crystal  symmetry  case  theory  remark  result
Fe2Zr2CSi2  C2/m, monoclinic  -  MVS  -  density of states within about 0.2 eV of the Fermi energy 0.462 states/eV per atom
MoRuGe  P-6m2  (11-20) surface, 10.5 Å film  HSEsol+SOC  -  density of states within about 0.2 eV of the Fermi energy 0.537 states/eV per atom
SrCu2AsSb(100) slab  P4/nmm, tetragonal  4.4-Å-thick slab  HSEsol  -  density of states within about 0.2 eV of the Fermi energy 0.271 states/eV per atom
Mg3Pt7  C2/m  (100) surface, 13.9 Å film  r2SCAN+D3(BJ)  -  density of states within about 0.2 eV of the Fermi energy 0.597 states/eV per atom
MgSc5Ni4  P4/mmm, tetragonal  -  r2SCAN  -  density of states within about 0.2 eV of the Fermi energy 0.693 states/eV per atom
Zr8N3O2(110) slab  C2/m, monoclinic  11.0-Å-thick slab  r2SCAN+D3(BJ)-ATM  -  density of states within about 0.2 eV of the Fermi energy 0.587 states/eV per atom
Cu4Al  I4/m  (100) surface, 8.6 Å film  PBEsol  -  density of states within about 0.2 eV of the Fermi energy 0.268 states/eV per atom
CaZn2GaAl  I-4m2  (100) surface, 10.1 Å film  r2SCAN  doubtful  density of states within about 0.2 eV of the Fermi energy 0.369 states/eV per atom
U2Rh2In(100) slab  P4/mbm, tetragonal  7.5-Å-thick slab  BEEF-vdW  -  density of states within about 0.2 eV of the Fermi energy 1.950 states/eV per atom; spin polarization near the Fermi level 72.03 %; maximum site-projected spin moment 2.541 Bohr magnetons
W2P3(001) slab  C2/m, monoclinic  7.6-Å-thick slab  r2SCAN  -  density of states within about 0.2 eV of the Fermi energy 0.583 states/eV per atom
NiCu2Al2  Cm  (010) surface, 7.1 Å film  optB86b-vdW  doubtful  density of states within about 0.2 eV of the Fermi energy 0.337 states/eV per atom
Zr3Pt3ZnAl2(010) slab  Amm2, orthorhombic  6.1-Å-thick slab  r2SCAN  doubtful  density of states within about 0.2 eV of the Fermi energy 0.951 states/eV per atom
TmAg2In  Fm-3m  -  HSE06  -  density of states within about 0.2 eV of the Fermi energy 2.094 states/eV per atom; spin polarization near the Fermi level -84.92 %; maximum site-projected spin moment 1.637 Bohr magnetons
MnAsS4  C2/m, monoclinic  2D sheet, 2-layer stack  HSEsol  -  density of states within about 0.2 eV of the Fermi energy 0.138 states/eV per atom; spin polarization near the Fermi level -15.19 %; maximum site-projected spin moment 3.143 Bohr magnetons
Mg3RhCu2In3(10-10) slab  P-62m, hexagonal  13.1-Å-thick slab  HSE06  doubtful  density of states within about 0.2 eV of the Fermi energy 0.389 states/eV per atom
Mg2La8In(001) slab  C2/m, monoclinic  15.2-Å-thick slab  r2SCAN  -  density of states within about 0.2 eV of the Fermi energy 1.108 states/eV per atom
La3Al2Sn2(100) slab  Immm, orthorhombic  8.8-Å-thick slab  HSEsol  -  density of states within about 0.2 eV of the Fermi energy 0.728 states/eV per atom
RuGeSi  P4/nmm  (001) surface, 10.7 Å film  HISS+SOC  doubtful  density of states within about 0.2 eV of the Fermi energy 0.241 states/eV per atom
tetragonal U3Si(101) slab  -  4.8-Å-thick slab  r2SCAN  -  density of states within about 0.2 eV of the Fermi energy 2.245 states/eV per atom
Hf4C3N  -  film, in (110) orientation,, thickness ≈ 11 Å, indexed as {100} in the underlying cubic cell, O substituted for the outermost C  HSE06  -  density of states within about 0.2 eV of the Fermi energy 0.345 states/eV per atom
CrMnCoSi(110) slab  F-43m, cubic  4.0-Å-thick slab  PBEsol  doubtful  density of states within about 0.2 eV of the Fermi energy 1.015 states/eV per atom; spin polarization near the Fermi level 15.92 %; maximum site-projected spin moment 3.050 Bohr magnetons
PtPd3Ni4(100) slab  I4/mmm, tetragonal  5.7-Å-thick slab  r2SCAN  -  density of states within about 0.2 eV of the Fermi energy 0.900 states/eV per atom; spin polarization near the Fermi level -69.84 %; maximum site-projected spin moment 1.214 Bohr magnetons
Sr4Mg5La(110) slab  P4/mmm, tetragonal  5.7-Å-thick slab  PBEsol  -  density of states within about 0.2 eV of the Fermi energy 1.056 states/eV per atom
Pd7AlGe2(100) slab  I4/mmm, tetragonal  4.0-Å-thick slab  r2SCAN  -  density of states within about 0.2 eV of the Fermi energy 0.484 states/eV per atom